Simulation summary

Formula; Case; Method; Remark; Result
zero-bias junction of FE Hf0.5Zr0.5O2(001) (Pca2_1) with N-terminated TiN(111) on both sides; 8 cation planes thick, ordered alloy, rock-salt TiN strained to fit the film, abrupt single-domain model, polarization counted from cubic fluorite, with 1/2 O added and 1/2 H added for each outermost cation at its top interface, polarized away from the top interface; RPBE on r2SCAN+rVV10 geometries; "not checked against measurements; an electrode reconstructed"; out-of-plane electric field Ez inside the film (negative if antiparallel to P) 6.0 MV/cm
a shorted capacitor of wurtzite Ga0.67Sc0.33N (0001) between Si-ended NiSi2(111) electrodes; 8 cation planes thick, ordered alloy with zigzag chains of the rarer cation, fluorite-type NiSi2 strained to fit the film, abrupt single-domain model; PBEsol on r2SCAN+rVV10 geometries; not checked against measurements; out-of-plane electric field Ez inside the film (negative if antiparallel to P) -0.4 MV/cm
Hf0.5Zr0.5O2(001) thin-film capacitor (monoclinic P21/c phase, Rh(110) electrodes, short-circuited); 8 cation planes thick, ordered alloy, clamped to the polar phase's lattice, twofold axis a along the polar phase's long axis, fcc Rh strained to fit the film, abrupt single-domain model; r2SCAN+rVV10; not checked against measurements; magnitude of the out-of-plane electric field in the film 0.2 MV/cm
(001)-oriented SrNbO3/P4mm-PbTiO3/SrNbO3 heterostructure with NbO2-terminated electrodes under short-circuit boundary conditions; 17 cation planes thick, ending in PbO, cubic perovskite SrNbO3 strained to fit the film, started as one domain, polarity named as it started; PBEsol on r2SCAN+rVV10 geometries; "not checked against measurements; the film split into two opposed domains, so its polarization and field are only means; the relaxation didn't fully converge; sensitive to the k-mesh; sensitive to spin; carriers spilled into the film in r2SCAN+rVV10, so barriers and fields reflect a pinned band edge, not the interface; rough, as the potential in the film isn't linear"; out-of-plane electric field Ez inside the film (negative if antiparallel to P) -0.4 MV/cm
a shorted capacitor of polar (Pca21) Hf0.5Zr0.5O2 (001) between O-ended RuO2(100) electrodes; 8 cation planes thick, ordered alloy, rutile RuO2 strained to fit the film, abrupt single-domain model, polarization counted from cubic fluorite, with 1/2 H added for each outermost cation at its top interface, polarized away from the top interface; PBEsol on r2SCAN+rVV10 geometries; "not checked against measurements; sensitive to spin"; out-of-plane electric field Ez inside the film (negative if antiparallel to P) -5.6 MV/cm
wurtzite Al0.67Sc0.33N(0001) thin-film capacitor with its top and bottom Mo(110) electrodes shorted together; 8 cation planes thick, ordered alloy with zigzag chains of the rarer cation, bcc Mo strained to fit the film, abrupt single-domain model, with Hf in place of all the outermost cations at its top interface, polarized away from the top interface; PBEsol on r2SCAN+rVV10 geometries; not checked against measurements; out-of-plane electric field Ez inside the film (negative if antiparallel to P) 2.4 MV/cm
a shorted capacitor of tetragonal (P4mm) PbTiO3 (001) on SrO-ended SrRuO3(001) and under Al(001); 17 cation planes thick, ending in TiO2, cubic perovskite SrRuO3 and fcc Al strained to fit the film, abrupt single-domain model, polarized away from the top interface; TASK on r2SCAN+rVV10 geometries; "not checked against measurements; an electrode reconstructed; carriers spilled into the film in r2SCAN+rVV10, so barriers and fields reflect a pinned band edge, not the interface"; out-of-plane electric field Ez inside the film (negative if antiparallel to P) -0.1 MV/cm
short-circuited Mo(110)/Pca2_1-ZrO2(001)/Mo(110) heterostructure; 8 cation planes thick, bcc Mo strained to fit the film, abrupt single-domain model, polarization counted from cubic fluorite, with 1/2 O added for each outermost cation at its top interface, polarized away from the top interface; RPBE on r2SCAN+rVV10 geometries; not checked against measurements; out-of-plane electric field Ez inside the film (negative if antiparallel to P) 1.1 MV/cm